First-principles data

Compound, Symmetry, Case, Functional, Remark, Result
m-hafnia, -, "carbon interstitial (C(i)), overall spin moment 0 μB when the defect charge is 0, 1 μB when it is -1, metastable arrangement when it is -1", HSE06, "one charge is never the lowest (negative U); from an extrapolated curve; such barriers missed their lab check, and real ones can be far lower", classical capture barrier from the configuration-coordinate curves (electron capture at charge 0) 0.04 eV; Marcus capture barrier (electron capture at charge 0) 0.04 eV
silicon, -, "gold–carbon complex (Au(Si)–C(Si)), μ_tot(q = 0) = 1 μB, μ_tot(q = -1) = 2 μB", r²SCAN, "the spin is unsure; such barriers missed their lab check, and real ones can be far lower", classical capture barrier from the configuration-coordinate curves (electron capture at charge 0) 0.18 eV; Marcus capture barrier (electron capture at charge 0) 0.26 eV
4H-SiC, P63mc, "interstitial Pt, net spin 1 μB at charge -1 and 0 μB at charge -2", HISS, "such barriers missed their lab check, and real ones can be far lower", classical capture barrier from the configuration-coordinate curves (electron capture at charge -1) 0.04 eV; Marcus capture barrier (electron capture at charge -1) 0.04 eV